Simulation summary

Q: What does harmonic transition-state theory on optB88-vdW//rev-vdW-DF2 give for the reaction Ru(dmbd)(CO)3* + O* → Ru(CH3C(CH)C(CH2)CH3)(CO)3* + OH* on Ru(10-11) (dmbd: 2,3-dimethylbutadiene) (remark: the same calculation in rev-vdW-DF2 missed its lab check on barriers)?
A: The common logarithm of the rate constant of the forward reaction in s⁻¹ per site, at 200 °C and unit coverages is -2.2, the common logarithm of the rate constant of the forward reaction in s⁻¹ per site, at 300 °C and unit coverages is 0.6, the common logarithm of the rate constant of the forward reaction in s⁻¹ per site, at 400 °C and unit coverages is 2.6 and the log10 of the site-normalized backward rate constant in s⁻¹ at unit coverages, 300 °C is -0.9.